{"formula": "SnPbSSe", "sg": "C2", "xc": "SCAN", "remark": "doubtful: it includes the strain energy of another functional's geometry", "E − E(P2/m ordering) [meV/atom]": -7.342}